Simulation summary

compound	symmetry	theory	result
tetragonal NiRhCu2	P4mm, No. 99	DFT (r2SCAN)	magnetic polarization J 0.37 T; spin polarisation at the Fermi level -31 %
tetragonal NbCo9Al2	P4/mmm, No. 123	DFT (r2SCAN)	magnetic polarization J 1.14 T; spin polarisation at the Fermi level -8 %
rhombohedral Cs4RbF6	R-3c, No. 167	DFT (r2SCAN)	magnetic polarization J 0.042 T
triclinic Eu2As6O11	P1, No. 1	DFT (r2SCAN)	magnetic polarization J 0.55 T
cubic BaCa3Cu	Pm-3m, No. 221	DFT (r2SCAN)	magnetic polarization J 0.011 T; spin polarisation at the Fermi level 13 %
monoclinic HfVSe4	C2/m, No. 12	r2SCAN+rVV10	magnetic polarization J 0.095 T; spin polarisation at the Fermi level 56 %
Na3Sr2NpO6	C2/m	DFT (r2SCAN)	magnetic polarization J 0.13 T
tetragonal Ti2Mn2Fe2GeSi	P-4m2, No. 115	DFT (r2SCAN)	magnetic polarization J 1.01 T; spin polarisation at the Fermi level -25 %